First-principles data

When the cobalt palladium telluride Co3Pd9Te8 in C2, #5 is calculated with DFT (r2SCAN), the crystallographic density D_x is 8.56 g/cm3, the formation energy with respect to competing phases is 76 meV atom⁻¹, the cohesive energy is 3.71 eV atom⁻¹ and the D(E_F) is 0.45 per eV per atom.
We ran hybrid DFT (HSE06) on the yttrium technetium oxide Y2Tc2O7 in Fd-3m, #227 and found that its computed band gap is 2.9 eV.
When beta-thallium triborate is calculated with r²SCAN+rVV10, the incompressibility is 34 GPa.
We ran DFT (r2SCAN) on intermetallic Zr2Mn5Sn3 in P3m1, #156 and found that its enthalpy of formation is -0.2 eV atom⁻¹.
When Ag2Be2SnS5 in Pc is calculated with r²SCAN+rVV10, the enthalpy of formation is -0.6 eV atom⁻¹.
When the vanadium zinc nitride V3ZnN in Cmcm, #63 (double counting: fixed, bands: pbesol, kelvin: 600) is calculated with PBEsol+DMFT at 600 K with a fixed double counting, paramagnetic, the DMFT gap in the paramagnetic phase is 0.0 eV, the DMFT mass enhancement 1/Z is 1.30, the Sommerfeld coefficient γ per formula unit from DMFT is 10.6 mJ/(mol K²), the maximum single-axis long-lived local moment of the paramagnetic phase from DMFT is 0.23 μB and the largest equal-time local moment ⟨m_z²⟩^(1/2) from dynamical mean-field theory (DMFT) is 1.92 μB.
We ran DFT (r2SCAN) on the manganese aluminum silicide Mn4Al3Si5 in P4mm, #99 and found that its atomic volume is 14 Å³ per atom.
When Al3C2 in R-3m is calculated with DFT (r2SCAN), the magnetic moment is 0.0 Bohr magnetons per atom.
We ran r²SCAN+DMFT at 600 K with a fixed double counting, paramagnetic on intermetallic Mn2Al5 in P4/mbm, #127 (double counting: fixed, bands: r2scan, kelvin: 600) and found that its DMFT gap in the paramagnetic phase is 0.0 eV, its maximum single-axis long-lived local moment of the paramagnetic phase from DMFT is 1.56 μB and its largest equal-time local moment ⟨m_z²⟩^(1/2) from dynamical mean-field theory (DMFT) is 2.37 μB.
When intermetallic ScHf4CoPd14 in P4/m, #83 is calculated with DFT (PBEsol), the atomic volume is 15 Å³ per atom.
We ran r²SCAN+rVV10 on Li16Ba3Te11 in R-3m and found that its atomic volume is 27 Å³ per atom.
We ran r²SCAN+U+rVV10 on FeScW2O6F6 in R3 and found that its crystallographic density D_x is 5.33 g/cm3 and its formation energy with respect to competing phases is 38 meV atom⁻¹.
When the iron aluminum boride FeAl2B2 in P4/mbm, #127 is calculated with DFT (PBEsol), the atomic volume is 9 Å³ per atom.
When the nickel titanium molybdenum oxide NiTiMoO6 in P-1, #2 is calculated with r²SCAN+U, the enthalpy of formation is -2.2 eV atom⁻¹.
When the ruthenium telluride Ru3Te5 in P21/c, #14 is calculated with r²SCAN+rVV10, the crystallographic density D_x is 8.77 g/cm3, the formation energy with respect to competing phases is 74 meV atom⁻¹ and the cohesive energy is 4.39 eV atom⁻¹.
When the calcium ruthenium arsenide CaRu2As2 in I4/mmm, #139 is calculated with DFT (r2SCAN), the enthalpy of formation is -0.7 eV atom⁻¹.
We ran DFT (r2SCAN) on the (231) intermetallic TiAg4 surface in I4/m, #87 and found that its WF is 4.2 eV.
When W7Ge3 in P4/nmm is calculated with DFT (r2SCAN), the magnetic moment is 0.0 Bohr magnetons per atom.
We ran rev-vdW-DF2 on H1 I2 Sr2 in P-4m2, #115 and found that its crystallographic density D_x is 4.70 g/cm3 and its formation energy with respect to competing phases is 55 meV atom⁻¹.
When the chromium manganese iron silicide Cr2Mn2Fe2Si5 in Ibam, #72 (double counting: fixed, kelvin: 600) is calculated with PBEsol+DMFT at 600 K with a fixed double counting, paramagnetic, the DMFT gap in the paramagnetic phase is 0.0 eV, the DMFT mass enhancement 1/Z is 1.79, the Sommerfeld coefficient γ per formula unit from DMFT is 63.6 mJ/(mol K²), the maximum single-axis long-lived local moment of the paramagnetic phase from DMFT is 0.80 μB and the largest equal-time local moment ⟨m_z²⟩^(1/2) from dynamical mean-field theory (DMFT) is 2.09 μB.
When the (001) surface plane of barium antimonide Ba2Sb in I4/mmm, #139 is calculated with r²SCAN+rVV10, the WF is 1.6 eV.
We ran r²SCAN+rVV10 on NiScSe in P-3m1 (remark: the magnetic order is undecided) and found that its largest site-resolved magnetic moment is 0.55 μB, its magnetisation μ_0M is 0.00 T, its spin polarization ratio at the Fermi energy (absolute value) is 0.00 % and its E(lowest non-FM order) − E(FM) is -3 meV per magnetic atom.
When the barium aluminum selenide Ba2Al2Se5 in C2/c, #15 is calculated with DFT (r2SCAN), the crystallographic density D_x is 4.34 g/cm3, the formation energy with respect to competing phases is 24 meV atom⁻¹ and the cohesive energy is 4.35 eV atom⁻¹.
When Sn2GeO4 in P21/c is calculated with r²SCAN+rVV10, the magnetic moment is 0.0 Bohr magnetons per atom.
When NaCa6Mn7Te14 in P-3 is calculated with DFT (r2SCAN), the enthalpy of formation is -1.1 eV atom⁻¹.
When the magnesium titanium nitride Mg3TiN3 in P63/mmc, #194 is calculated with DFT (r2SCAN), the crystallographic density D_x is 3.35 g/cm3, the formation energy with respect to competing phases is 249 meV atom⁻¹, the cohesive energy is 4.43 eV atom⁻¹ and the D(E_F) is 0.16 per eV per atom.
When the cadmium tantalum oxide Cd4Ta2O9 in P-3c1, #165 is calculated with an optimally tuned hybrid (PBE-based, with a spin-orbit correction), the computed lowest direct band gap minus fundamental band gap from the optimally tuned hybrid is 0.03 eV.
When the (103) surface plane of barium magnesium telluride BaMgTe2 in Pnma, #62 is calculated with r²SCAN+rVV10, the surface energy σ is 0.5 J m-2.
We ran r²SCAN+rVV10 on Ca5P3 in Cmcm (remark: the magnetic order is undecided) and found that its magnetic moment is 0.1 Bohr magnetons per atom.
We ran DFT (r2SCAN) on MoMn2GeC in Cmcm and found that its incompressibility is 153 GPa.
We ran r²SCAN+U on the cobalt niobium fluoride CoNbF6 in Cmmm, #65 and found that its atomic volume is 13 Å³ per atom.
When LaMg2GaO5 in P-1 is calculated with DFT (r2SCAN), the atomic volume is 11 Å³ per atom.